Calculated properties

Calculations on rhombohedral CaCl<sub>6</sub>GeIn<sub>2</sub> [#146] with PBEsol yield a heat of formation of -1.27 eV per atom.
With WC, we obtain for SiGe [P4322] (remark: doubtful: it includes the strain energy of another functional's geometry) a heat of formation of 0.02 eV per atom.
Calculations on hexagonal GePt<sub>2</sub>Si<sub>2</sub> [#194] with MACE-MPA-0 (machine-learned potential) yield a heat of formation of -0.54 eV per atom.
With SevenNet-l3i5 (machine-learned potential), we obtain for a free-standing 2D crystal of AgF a heat of formation of -0.97 eV per atom.
Calculations on Fe3CoPtNi7 [Pmm2] with MS-B86bl (remark: doubtful: it includes the strain energy of another functional's geometry) yield a heat of formation of -0.15 eV per atom.
With PBEsol, we obtain for tetragonal Mn<sub>4</sub>Ta<sub>5</sub>W [#123] a heat of formation of -0.20 eV per atom.
With vdW-DF3-opt1, we obtain for rhombohedral C<sub>3</sub>P<sub>2</sub>Ta<sub>5</sub> [#166] (remark: doubtful: it includes the strain energy of another functional's geometry) a heat of formation of -0.78 eV per atom.
Calculations on trigonal MgS<sub>3</sub>Te<sub>3</sub>Zn<sub>5</sub> [#156] with LDA (remark: doubtful: it includes the strain energy of another functional's geometry) yield a heat of formation of -0.69 eV per atom.
With BLYP, we obtain for Hf2NbGa2 [P4/mbm] (remark: doubtful: it includes the strain energy of another functional's geometry) a heat of formation of -0.29 eV per atom.
Calculations on orthorhombic Au<sub>2</sub>CoTa<sub>3</sub>Zn<sub>6</sub> [#65] with PET-OMat-S (machine-learned potential) (remark: not the ground state) yield a heat of formation of -0.04 eV per atom.
Calculations on orthorhombic RhTa [#51] with optB88-vdW (remark: doubtful: it includes the strain energy of another functional's geometry) yield a heat of formation of -0.47 eV per atom.
With r²SCAN, we obtain for HgZn4Se4Te [R3m] a heat of formation of -0.64 eV per atom.
With r²SCAN, we obtain for tetragonal BiInSn [#107] a heat of formation of 0.16 eV per atom.
With r²SCAN, we obtain for tetragonal BiFe<sub>2</sub>Pd<sub>9</sub> [#139] (ordered I4/mmm structure with 56% unlike-atom pairs) a heat of formation of -0.17 eV per atom.
With HSE06, we obtain for LuPt3Ge [P4mm] a heat of formation of -1.05 eV per atom.
With WC, we obtain for tetragonal AlNaNi<sub>2</sub>Se<sub>4</sub> [#121] (remark: doubtful: it includes the strain energy of another functional's geometry) a heat of formation of -0.49 eV per atom.
Calculations on rhombohedral CuScSeTe [#160] with PBEsol yield a heat of formation of -0.74 eV per atom.
Calculations on trigonal C<sub>4</sub>MoSiW<sub>2</sub> [#156] (ordered P3m1 structure with 30% unlike-atom pairs) with PET-MAD-S 1.6 (machine-learned potential) yield a heat of formation of 0.32 eV per atom.
Calculations on tetragonal Nb<sub>4</sub>PtRu<sub>3</sub>Si<sub>8</sub> [#121] with PBEsol yield a heat of formation of -0.49 eV per atom.
Calculations on In5SnAsP2Te [P1] with PBEsol yield a heat of formation of -0.13 eV per atom.
Calculations on trigonal Cl<sub>6</sub>InMgTi [#149] with vdW-DF-C09 (remark: doubtful: it includes the strain energy of another functional's geometry) yield a heat of formation of -1.80 eV per atom.
With PET-OMAD-S (machine-learned potential), we obtain for cubic InSbSn [#216] a heat of formation of 0.16 eV per atom.
Calculations on TiNiSi2 [Cmcm] with PBEsol yield a heat of formation of -0.63 eV per atom.
Calculations on tetragonal Mo<sub>5</sub>NbW<sub>4</sub> [#123] with HSE06 (remark: doubtful: it includes the strain energy of another functional's geometry) yield a heat of formation of -0.06 eV per atom.
Calculations on cubic CuTa [#221] with RPA@PBEsol (remark: doubtful: it includes the strain energy of another functional's geometry) yield a heat of formation of 0.18 eV per atom.
With PBEsol, we obtain for rhombohedral ordered Mg<sub>0.75</sub>Zn<sub>0.25</sub>S<sub>0.25</sub>Te<sub>0.75</sub> [#160] a heat of formation of -0.81 eV per atom.
With WC, we obtain for orthorhombic ordered HgS<sub>0.2</sub>Te<sub>0.8</sub> [#44] (remark: doubtful: it includes the strain energy of another functional's geometry) a heat of formation of -0.15 eV per atom.
With MACE-MPA-0 (machine-learned potential), we obtain for tetragonal Co<sub>4</sub>Fe<sub>2</sub>Ni<sub>3</sub>Pt [#99] (remark: doubtful: it relaxed to a cell whose proportions differ from the given one's by over 8%) a heat of formation of 0.03 eV per atom.
Calculations on trigonal Au1 Fr1 K1 Li1 Te2 [P3m1] with BEEF-vdW yield a heat of formation of -0.85 eV per atom.
With PBEsol, we obtain for trigonal ordered SnZnSe<sub>0.5</sub>Te<sub>1.5</sub> [#156] a heat of formation of -0.21 eV per atom.
Calculations on Mg5HgS4Se2 [P3m1] with r²SCAN yield a heat of formation of -1.35 eV per atom.
With r2SCAN+D3(BJ), we obtain for tetragonal CdCu<sub>2</sub>GeTe<sub>4</sub> [#121] (remark: doubtful: it includes the strain energy of another functional's geometry) a heat of formation of -0.20 eV per atom.